Computed values

- rhombohedral Pd3Se2 [R32], at 10 GPa: HSE06 hybrid DFT mean density of states in a window of roughly ±0.2 eV centred on EF 0.270 states/eV per atom